Calculated properties

Formula	System	Functional	Remark	Result
molecular N$_2$ at an interstitial site in a-Ga-Zn-O (Ga:Zn atomic ratio 2:1)	Fermi energy at the conduction band edge, relative to gaseous N$_2$	DD-PBE0	a learned potential made the glass; not checked against measurements; without dispersion	standard deviation of the defect formation energy over void-adjacent sites (q = 0) 0.37 eV
single absorbed water molecule (intact H₂O or 2 OH) in bulk amorphous In-Ga oxide, In:Ga = 2:1	Fermi level at the conduction band minimum, against water vapour	DD-PBE0	a learned potential made the glass; not checked against measurements, and a related check on crystals missed; without dispersion	spread (standard deviation) of the formation energy across near-void sites, charge state 0, dissociated into two hydroxyls 0.39 eV; site-to-site standard deviation of the formation energy at void-adjacent sites for the undissociated molecule, q = 0 0.57 eV